Calculated properties

With r2SCAN meta-GGA, we obtain for the (0001) surface of Mg2SrP2 (space group P-3m1) (Mg termination above P) a tensile surface stress averaged over directions of 1.0 N/m.